Calculated properties

Within rSCAN, ordered Ga₀.₄Al₀.₆P in Cm (uniaxial strain ε = +0.75% along [100]) is found to have an elastic strain energy of 0.531 meV per atom and a σ (uniaxial, tension positive) of 1.186 GPa.
Ti3Sn in Pm-3m (+1.6% biaxial strain in the (001) plane) was studied in SevenNet-0 (machine-learned potential), where its elastic strain energy equals 1.802 meV per atom and its mean in-plane stress (negative in compression) equals 0.967 GPa.
F₈Na₂U in I4/mmm (under biaxial strain of +1.2% in the (001) plane) was studied in r²SCAN+D3(BJ)+SOC, where its elastic strain energy equals 0.563 meV per atom and its mean in-plane stress (negative in compression) equals 0.514 GPa.
B₄In₂PSb₅ in P3m1 (under biaxial strain of +0.75% in the (0001) plane) was studied in rev-vdW-DF2 (remark: doubtful), where its elastic strain energy equals 1.042 meV per atom.
ordered PbS₀.₅Te₀.₅ in R3m (under biaxial strain of +1% in the (0001) plane) was studied in SevenNet-l3i5 (machine-learned potential), where its elastic strain energy equals 1.117 meV per atom and its mean in-plane stress (negative in compression) equals 0.574 GPa.
Within PET-MAD-S 1.6 (machine-learned potential), VZnGa2 in I-4m2 (-1.2% uniaxial strain along [001]) is found to have an elastic strain energy of 1.249 meV per atom and a σ (uniaxial, tension positive) of -2.468 GPa.
Within rev-vdW-DF2, Cl₂PtS in P1̄ (under biaxial strain of -1.2% in the (100) plane) is found to have an elastic strain energy of 0.767 meV per atom and a mean in-plane stress (negative in compression) of -0.361 GPa.
Co₄Pd in I4/mmm (under biaxial strain of +0.75% in the (100) plane) was studied in PET-OMat-S (machine-learned potential), where its elastic strain energy equals 1.383 meV per atom and its mean in-plane stress (negative in compression) equals 2.470 GPa.
Within MACE-MPA-0 (machine-learned potential), SiGe5N8 in Pm (+3.6% shear strain between [001] and [010]) is found to have an elastic strain energy of 3.369 meV per atom and a τ_shear of 2.419 GPa.
Within MACE-MPA-0 (machine-learned potential), B₄Fe in Pnnm (uniaxial strain ε = +1% along [010]) is found to have an elastic strain energy of 1.333 meV per atom and a σ (uniaxial, tension positive) of 6.020 GPa.
Within PBEsol, ZrTi2MoN4 in R3m (-1% biaxial strain in the (0001) plane) is found to have an elastic strain energy of 2.931 meV per atom and a mean in-plane stress (negative in compression) of -4.468 GPa.
Within CHGNet 0.3.0 (machine-learned potential), CoV in Pm3̄m (uniaxial strain ε = -0.5% along [110]) is found to have an elastic strain energy of 0.075 meV per atom and a σ (uniaxial, tension positive) of -0.322 GPa.
As₂SSe₂ in R3̄m (uniaxial strain ε = +1.2% along [112̄0]) was studied in rev-vdW-DF2, where its elastic strain energy equals 0.944 meV per atom and its σ (uniaxial, tension positive) equals 1.165 GPa.
Within MACE-MPA-0 (machine-learned potential), Ag in Fm3̄m (ε_biax = +1.5% in the (111) plane, all other strains zero) is found to have an elastic strain energy of 4.496 meV per atom and a mean in-plane stress (negative in compression) of 2.528 GPa.
Within PBEsol, ordered FrZn₀.₅Cd₀.₅As in P6̄m2 (ε_biax = +1.5% in the (0001) plane, all other strains zero) is found to have an elastic strain energy of 4.287 meV per atom and a mean in-plane stress (negative in compression) of 1.366 GPa.
Within PBEsol, La3YLu2O9 in P3m1 (-2% biaxial strain in the (10-10) plane) is found to have an elastic strain energy of 3.789 meV per atom and a mean in-plane stress (negative in compression) of -2.070 GPa.
Within PET-OMat-S (machine-learned potential), BPt₄U in P6/mmm (ε_biax = +1.5% in the (112̄0) plane, all other strains zero) is found to have an elastic strain energy of 9.307 meV per atom and a mean in-plane stress (negative in compression) of 5.782 GPa.
Within MACE-MPA-0+D3(BJ) (machine-learned potential), Mo3SSe5 in Cm (-0.75% biaxial strain in the (001) plane) is found to have an elastic strain energy of 1.002 meV per atom and a mean in-plane stress (negative in compression) of -1.107 GPa.
Within rev-vdW-DF2, BiCu in Pmma (ε_biax = +2% in the (001) plane, all other strains zero) is found to have an elastic strain energy of 7.803 meV per atom and a mean in-plane stress (negative in compression) of 2.923 GPa.
Within MACE-MPA-0+D3(BJ) (machine-learned potential), a two-dimensional crystal of Sb₃ScSe₄Te₂ (+1% in-plane uniaxial strain perpendicular to the shortest lattice vector) is found to have an elastic strain energy of 0.483 meV per atom and a σ_2D (uniaxial, tensile positive) of 0.542 N/m.
Within r²SCAN, rock-salt SeSn in Fm3̄m (under biaxial strain of +2.25% in the (111) plane) is found to have an elastic strain energy of 6.051 meV per atom and a mean in-plane stress (negative in compression) of 1.686 GPa.
Within SevenNet-l3i5 (machine-learned potential), Ga₂N₇Sc₃Y₂ in R3m (under biaxial strain of +2.4% in the (0001) plane) is found to have an elastic strain energy of 15.61 meV per atom and a mean in-plane stress (negative in compression) of 8.451 GPa.
ordered Cd₀.₃₇₅Zn₀.₆₂₅S₀.₇₅Te₀.₂₅ in P3m1 (under biaxial strain of -1.6% in the (0001) plane) was studied in PBEsol, where its elastic strain energy equals 4.269 meV per atom and its mean in-plane stress (negative in compression) equals -1.863 GPa.
8H-CSi (under biaxial strain of -1.6% in the (112̄0) plane) was studied in CHGNet 0.3.0 (machine-learned potential), where its elastic strain energy equals 4.191 meV per atom and its mean in-plane stress (negative in compression) equals -4.128 GPa.
Within PET-OMAD-S (machine-learned potential), Cu₂HfP₂ in P3̄m1 (under biaxial strain of -1.5% in the (0001) plane) is found to have an elastic strain energy of 5.283 meV per atom and a mean in-plane stress (negative in compression) of -3.949 GPa.
TaNb2VN4 in Pmm2 (+3% biaxial strain in the (001) plane, other dimensions held) was studied in r²SCAN+rVV10, where its elastic strain energy equals 46.81 meV per atom and its mean in-plane stress (negative in compression) equals 22.71 GPa.
Within r²SCAN, Mg2HfBiO6 in R3 (-2.4% biaxial strain in the (0001) plane) (remark: doubtful) is found to have an elastic strain energy of 14.29 meV per atom.
Within SevenNet-l3i5+D3(BJ) (machine-learned potential), AlGa₃N₃P in R3m (ε_biax = -1.5% in the (0001) plane, all other strains zero) is found to have an elastic strain energy of 6.052 meV per atom and a mean in-plane stress (negative in compression) of -5.202 GPa.
HgPb₅S₆ in C2/m (under biaxial strain of +0.8% in the (001) plane) was studied in PET-MAD-S 1.6 (machine-learned potential), where its elastic strain energy equals 0.776 meV per atom and its mean in-plane stress (negative in compression) equals 0.595 GPa.
Within PET-MAD-S 1.6 (machine-learned potential), AsGa₂In₄P₅ in P3m1 (uniaxial strain ε = +1.5% along [11̄00]) is found to have an elastic strain energy of 1.440 meV per atom and a σ (uniaxial, tension positive) of 1.296 GPa.
Within PET-OMat-S (machine-learned potential), Ni₅Si in Cmmm (under biaxial strain of -0.8% in the (001) plane) is found to have an elastic strain energy of 1.050 meV per atom and a mean in-plane stress (negative in compression) of -2.002 GPa.
Within SevenNet-0 (machine-learned potential), CuCr2S4 in I41/amd (+2% biaxial strain in the (001) plane, other dimensions held) is found to have an elastic strain energy of 8.998 meV per atom and a mean in-plane stress (negative in compression) of 4.054 GPa.